{"compound": "bare (100)-oriented silicon surface with asymmetric dimers in a primitive (2×2) pattern", "system": "O atom (in ClMoO2; bonded to Mo, and to Si of the surface; one of 2 alike) of reacted MoO2Cl2 (split into ClMoO2 (on Si) and Cl (on Si)), θ = 0.85 nm⁻²", "method": "PBEsol ΔSCF on r2SCAN+rVV10 geometries", "remark": "not checked against measurements; other products may be lower", "O 1s XPS chemical shift referenced to the O atom bonded to Mo in the free MoO₂Cl₂ molecule [eV]": -2.68}
{"compound": "A-lanthanum oxide", "system": "N_O-Y_La complex, charge -1, on the O site with 6 La at 2.73 Å, atom: O with 1 Y at 2.35 Å and 3 La at 2.35 Å, 2.3 Å from the defect", "method": "r2SCAN ΔSCF", "remark": "such values missed their lab check", "O 1s core-level shift relative to the same site in the perfect crystal [eV]": -0.11, "O 1s XPS chemical shift vs. the mean of all oxygen sites in the defect-free crystal [eV]": 0.02, "initial-state component of the oxygen 1s XPS chemical shift, referenced to the same crystallographic site in the defect-free host [eV]": -0.17, "screening contribution to the O 1s binding-energy shift with respect to the corresponding site in the pristine crystal [eV]": 0.06}